Calculated properties

Q: What does r2SCAN meta-GGA give for TiHf2N3 [#194]?
A: The volume is 11.1 Å³ per atom.

Q: What does r2SCAN meta-GGA give for the (114) surface of MnFe7 [I4/mmm]?
A: The work function is 4.67 eV.

Task: estimate the r2SCAN+DMFT at 300 K with a fixed double counting result for tetragonal Fe2B (double counting: fixed, bands: r2scan, kelvin: 300).
Answer: magnetic ions' share of the states at the poorer edge of the gap by DMFT, taken as 0 if there is no gap or a wide band sets it 0.00 %

Q: What does r2SCAN meta-GGA give for a (211) slab of MnNb8 [#139]?
A: The surface energy is 2.43 J/m².